DFT results

crystal & symmetry & case & theory & remark & result \\
\hline
monoclinic S$_4$Ta & C2/c & point defect $\mathrm{Sb_{S}}$ (site 4 of 4), dopant: Sb, 6.25% & rVV10 & doubtful: this method may have relaxed the cell to another structure than the given one & density of electronic states g(E) within roughly 0.4 eV on either side of the Fermi level 0.230 states/eV per atom \\
rhombohedral C$_3$Mo$_2$Zr$_2$ & R3m & neutral point defect $\mathrm{Vac_{Zr}}$ (6-fold site), 28-atom supercell, elemental reference states & HSE06 hybrid DFT & doubtful: it includes the strain energy of another functional's geometry & energy of formation 4.9 eV \\
monoclinic Bi$_2$Sb$_4$SeTe$_8$ & Cm & 2D form, 1-layer-thick film & HSEsol & - & calculated smallest valence-to-conduction band gap at the same k-point 1.297 eV \\
monoclinic AsSc$_4$Se$_2$Te$_2$ & C2/m & - & r2SCAN meta-GGA & - & v$_t$ (polycrystal) 2.831 km s⁻¹; Debye temperature from elastic wave velocities 320.3 K \\
rhombohedral In$_8$P$_7$Sb & R3m & - & DFT (PBEsol) & - & calculated ε(lowest unoccupied) − ε(highest occupied) 0.000 eV \\
monoclinic CGe$_4$SiSn$_2$ & Pm & - & DFT (PBEsol) & - & formation energy from the elements 0.3 eV/atom \\
cubic BIr$_6$Sc$_2$ & Fm-3m & point defect $\mathrm{Ti_{Sc}}$, 1 in every 8 substituted & HSE06 hybrid DFT & - & ΔE$_{sub}$ 0.0 eV \\
tetragonal BGa$_4$P$_5$ & I-4m2 & point defect $\mathrm{Sb_{P}}$ (site 2 of 3), 1 in every 25 substituted & r2SCAN0 & - & calculated largest energy gap near the Fermi level 2.063 eV; calculated ε(lowest unoccupied) − ε(highest occupied) 2.063 eV \\
MgPd3In3 & R-3m & Pb substituting for In, 1 in 12 & TM & - & density of electronic states g(E) within roughly 0.4 eV on either side of the Fermi level 0.415 states/eV per atom \\
(110) tetragonal Al$_4$Cu surface & I4/mmm & film 8.0 angstroms in thickness & r2SCAN+rVV10 & - & E$_{vac}$ − E$_F$ 4.5 eV \\
(010) monoclinic AlGa$_2$P$_3$ surface & Cc & film 17.3 angstroms in thickness & PET-MAD-S 1.6 (machine-learned potential) & - & γ$_{surf}$ 0.9 J m-2 \\
monoclinic Hf$_4$S$_4$Se$_6$Zr & Cm & - & r2SCAN+D3(BJ) & - & average spacing between neighboring layers 6.108 angstrom \\
(10-10) hexagonal MgNi$_3$ surface & P6$_3$/mmc & film 8.9 angstroms in thickness & DFT-LDA & - & density of electronic states g(E) within roughly 0.2 eV on either side of the Fermi level 1.202 states/eV per atom; DOS spin polarization near E$_F$ -41.73 %; largest atomic spin magnetic moment 0.413 Bohr magnetons \\
monoclinic AuInSn & Cm & neutral point defect $\mathrm{Vac_{Au}}$ (site 1 of 4), 36-atom supercell, elemental reference states & r2SCAN meta-GGA & - & energy of formation 1.1 eV \\
pašavaite (Pb$_2$Pd$_3$Te$_2$) & - & point defect $\mathrm{Pt_{Pd}}$ (9-fold site), 1 in every 12 substituted & optPBE-vdW & - & density of electronic states g(E) within roughly 0.4 eV on either side of the Fermi level 0.326 states/eV per atom \\
orthorhombic CaO$_4$Ti$_2$ & Cmcm & point defect $\mathrm{Te_{Ti}}$, 1 in every 12 substituted & r2SCAN meta-GGA & - & ΔE$_{sub}$ 6.7 eV \\